With HSE06 hybrid DFT, we obtain for As in an interstitial position in MgO (at the energy minimum of the migration path) (remark: not checked against measurements) a relaxation volume (charge state -1, electron reservoir at the VBM) of 40.4 Å³ and a defect relaxation volume in charge state -1 at EF = E_CBM of 30.1 Å³.
Calculations on an O-on-C substitution next to a C vacancy defect in 3C-SiC (F-43m, cubic) (charge-state-specific ground-state geometry) with DD-r2SCAN (remark: not checked against measurements) yield a relaxation volume (charge state +1, electron reservoir at the VBM) of -2.4 Å³, a defect relaxation volume in charge state +1 at EF = E_CBM of -2.7 Å³, a lowest (most negative or least positive) strain derivative of the formation energy among defect orientations, (001) biaxial tension, charge state +1, Fermi level at the valence band maximum of 8 meV/%, a largest (most positive) strain derivative of the formation energy among defect orientations, (001) biaxial tension, charge state +1, Fermi level at the valence band maximum of 67 meV/%, a lowest slope of formation energy vs. tensile strain among defect orientations, uniaxial stress along [110], charge +1, Fermi level at the valence band maximum of -112 meV/% and a max ∂E_form/∂ε for [110] uniaxial stress, tension positive, maximum taken over orientations, charge state q = +1, εF = VBM of 184 meV/%.
With r2SCAN meta-GGA, we obtain for F on N's site next to O on N's site in wurtzite GaN (P63mc) (in its lowest form at each charge) (remark: not checked against measurements) a relaxation volume (charge state +1, electron reservoir at the VBM) of 6.1 Å³, a defect relaxation volume in charge state +1 at EF = E_CBM of 11.8 Å³, a ∂E^f/∂ε_biax, (001) plane, tensile ε > 0, q = +1, EF = VBM of -213 meV/%, a lowest slope of formation energy vs. tensile strain among defect orientations, uniaxial stress along [100], charge +1, Fermi level at the valence band maximum of -82 meV/% and a max ∂E_form/∂ε for [100] uniaxial stress, tension positive, maximum taken over orientations, charge state q = +1, εF = VBM of -52 meV/%.
Calculations on a Ti-on-In substitution in InP (charge-state-specific ground-state geometry) with HSE06 hybrid DFT yield a relaxation volume of the defect with charge 0 of -5.4 Å³, a lowest (most negative or least positive) strain derivative of the formation energy among defect orientations, (001) biaxial tension, q = 0 of 14 meV/%, a biaxial strain coefficient of the defect formation energy ((001) plane, tensile positive), highest value over all orientations, charge state 0 of 37 meV/%, a dE_f/dε for uniaxial stress ∥ [110] (ε > 0 in tension, q = 0, min. over orientations) of 7 meV/% and a rate of change of the formation energy with uniaxial-stress tensile strain along [110], q = 0, highest value over orientations of 18 meV/%.
Calculations on an oxygen–zinc divacancy in ZnO (charge-state-specific ground-state geometry) with DD-r2SCAN (remark: not checked against measurements) yield a relaxation volume (charge state +1, electron reservoir at the VBM) of 10.8 Å³, a defect relaxation volume in charge state +1 at EF = E_CBM of 13.2 Å³, a ∂E^f/∂ε_biax, (001) plane, tensile ε > 0, q = +1, EF = VBM of -133 meV/%, a lowest slope of formation energy vs. tensile strain among defect orientations, uniaxial stress along [100], charge +1, Fermi level at the valence band maximum of -47 meV/% and a max ∂E_form/∂ε for [100] uniaxial stress, tension positive, maximum taken over orientations, charge state q = +1, εF = VBM of -26 meV/%.
Calculations on an In-on-Zr substitution in cubic ZrN with GGA-PBEsol (remark: not checked against measurements) yield a V_rel of 2.0 Å³, a strain derivative of the formation energy under tensile biaxial strain in the (001) plane of -54 meV/% and a slope of defect formation energy vs. axial tensile strain, uniaxial stress in the [100] direction of -23 meV/%.
Calculations on a Mg-on-Ta substitution in theta-TaN (P-6m2, hexagonal) with GGA-PBEsol (remark: not checked against measurements) yield a V_rel of -0.3 Å³, a local magnetic moment on the solute atom of 0.0 μ_B, a difference in total spin moment between the defective and perfect supercells, M(defect) − M(perfect) of 0.0 μ_B, a strain derivative of the formation energy under tensile biaxial strain in the (001) plane of -51 meV/% and a slope of defect formation energy vs. axial tensile strain, uniaxial stress in the [100] direction of -18 meV/%.
Calculations on interstitial Cl in CaSi (Cmcm) with r2SCAN meta-GGA yield a point-defect relaxation volume from a 192-site supercell calculation of 28.3 Å³, a shortest defect–Ca distance of 2.55 Å and a Q_Bader(Cl), defect atom of -0.91 e.
Calculations on a N-on-O substitution next to Cu in an interstitial position in low quartz (SiO2) (charge-state-specific ground-state geometry) with HSE06 hybrid DFT (remark: not checked against measurements) yield a relaxation volume of the defect with charge 0 of 18.2 Å³, a dE_f/dε for biaxial strain in the (001) plane, tension positive, q = 0 of -78 meV/%, a dE_f/dε for uniaxial stress ∥ [100] (ε > 0 in tension, q = 0, min. over orientations) of -41 meV/% and a rate of change of the formation energy with uniaxial-stress tensile strain along [100], q = 0, highest value over orientations of -34 meV/%.
Calculations on an Al vacancy defect in RhAl (Pm-3m, cubic) with r2SCAN meta-GGA yield a point-defect relaxation volume from a 216-site supercell calculation of -6.7 Å³ and a shortest vacancy–Rh distance of 2.59 Å.
With GGA-PBEsol, we obtain for substitutional Zn in Ni (remark: the same calculation in RPBE missed its lab check) a V_rel of 1.9 Å³, a strain derivative of the formation energy under tensile biaxial strain in the (111) plane of -38 meV/% and a slope of defect formation energy vs. axial tensile strain, uniaxial stress in the [100] direction of -7 meV/%.
With r2SCAN meta-GGA, we obtain for Ti on Ga's site in CuAu-I ordered InGaAs2 (P-4m2) (an ordered alloy, in its lowest form at each charge) (remark: not checked against measurements) a relaxation volume of the defect with charge 0 of 4.8 Å³, a dE_f/dε for biaxial strain in the (001) plane, tension positive, q = 0 of -52 meV/% and a ∂E_f/∂ε under uniaxial stress along [100] (tetragonal cell, tensile ε positive), q = 0 of -26 meV/%.
With r2SCAN meta-GGA, we obtain for Ga on Ag's site in Ag (Fm-3m) a point-defect relaxation volume from a 216-site supercell calculation of -1.5 Å³, a shortest defect–Ag distance of 2.89 Å and a Q_Bader(Ga), defect atom of 0.25 e.
With r2SCAN meta-GGA, we obtain for a Cu-vacancy complex in Rh (at the energy minimum of the migration path) (remark: a rival form or path lies close; the same calculation in PBEsol missed its lab check) a V_rel of -6.2 Å³.
With RPBE, we obtain for a Zn-on-Al substitution in B2 RuAl (remark: not checked against measurements) a V_rel of 0.5 Å³, a strain derivative of the formation energy under tensile biaxial strain in the (001) plane of -7 meV/% and a slope of defect formation energy vs. axial tensile strain, uniaxial stress in the [100] direction of -2 meV/%.
Calculations on B in an interstitial position in W (Im-3m, cubic) (most favorable position, B 6-fold coordinated by W) with r2SCAN meta-GGA (remark: rough, from a coarse k-mesh) yield a V_rel of 9.5 Å³.
Calculations on a Ni-on-Si substitution in TiSi2 (Cmcm, orthorhombic) (4c silicon site, first neighbor another silicon atom 2.51 Å away) with r2SCAN meta-GGA yield a point-defect relaxation volume from a 216-site supercell calculation of -4.1 Å³, a shortest defect–Si distance of 2.38 Å, an off-center displacement of the Ni defect atom of 0.09 Å and a Q_Bader(Ni), defect atom of -0.54 e.
Calculations on Ru in an interstitial position in GaAs (charge-state-specific ground-state geometry) with HSE06 hybrid DFT yield a relaxation volume of the defect with charge 0 of 8.7 Å³, a dE_f/dε for biaxial strain in the (001) plane, tension positive, q = 0 of -45 meV/% and a formation energy change per unit tensile strain under [110] uniaxial stress, defect charge 0 of -22 meV/%.
Calculations on Nb on Si's site in beta-Si3N4 (P63/m) (in its lowest form at each charge) with r2SCAN meta-GGA (remark: not checked against measurements) yield a relaxation volume of the defect with charge 0 of 10.8 Å³.
Calculations on a Si-on-Ga substitution next to a Ga vacancy defect in β-Ga2O3 (C2/m, monoclinic) (charge-state-specific ground-state geometry) with DD-r2SCAN (remark: not checked against measurements) yield a relaxation volume (charge state -2, electron reservoir at the VBM) of -4.6 Å³, a defect relaxation volume in charge state -2 at EF = E_CBM of -19.0 Å³, a ∂E^f/∂ε_biax, (001) plane, tensile ε > 0, q = -2, EF = VBM of 182 meV/% and a strain derivative of the defect formation energy under uniaxial tension along [100], charge state -2, Fermi level at the VBM of -92 meV/%.
With HSE06 hybrid DFT, we obtain for Sn on C's site in C (Fd-3m) (in its lowest form at each charge) a relaxation volume of the defect with charge 0 of 16.5 Å³, a dE_f/dε for biaxial strain in the (001) plane, tension positive, q = 0 of -853 meV/% and a formation energy change per unit tensile strain under [110] uniaxial stress, defect charge 0 of -422 meV/%.
With RPBE, we obtain for an In-on-Si substitution in alpha-MoSi2 (remark: not checked against measurements) a V_rel of 9.6 Å³, a strain derivative of the formation energy under tensile biaxial strain in the (001) plane of -119 meV/% and a slope of defect formation energy vs. axial tensile strain, uniaxial stress in the [100] direction of -45 meV/%.
Calculations on a Hg-on-Hf substitution in m-HfO2 (charge-state-specific ground-state geometry) with DD-r2SCAN (remark: not checked against measurements) yield a relaxation volume of the defect with charge 0 of 9.6 Å³, a dE_f/dε for biaxial strain in the (001) plane, tension positive, q = 0 of -226 meV/% and a formation energy change per unit tensile strain under [100] uniaxial stress, defect charge 0 of -101 meV/%.
Calculations on an O-on-N substitution next to a Si-on-Al substitution in AlN (charge-state-specific ground-state geometry) with r2SCAN meta-GGA (remark: not checked against measurements) yield a relaxation volume of the defect with charge 0 of 2.5 Å³, a dE_f/dε for biaxial strain in the (001) plane, tension positive, q = 0 of -52 meV/%, a dE_f/dε for uniaxial stress ∥ [100] (ε > 0 in tension, q = 0, min. over orientations) of -49 meV/% and a rate of change of the formation energy with uniaxial-stress tensile strain along [100], q = 0, highest value over orientations of 42 meV/%.